Simulation summary

| crystal | space group | functional | result |
|---|---|---|---|
| CaCd2(O2)3 | No. 61 | r²SCAN0 | ε∞ 3.16; lowest optical phonon frequency at Γ 47 cm^-1; ω_max(Γ) with LO–TO splitting 973 cm^-1 |
| Mn4Sb2S7 | No. 2 | PBEsol+U, on the structure from r²SCAN+rVV10 | ε∞ 12.43 |
| LiLu2O2(BO3) | No. 55 | HSE06 hybrid DFT | ε∞ 3.21; lowest optical phonon frequency at Γ -195 cm^-1; ω_max(Γ) with LO–TO splitting 1466 cm^-1 |
| Ba2TiTa2WO12 | P3 | r²SCANh | ε∞ 3.71; lowest optical phonon frequency at Γ 32 cm^-1; ω_max(Γ) with LO–TO splitting 847 cm^-1 |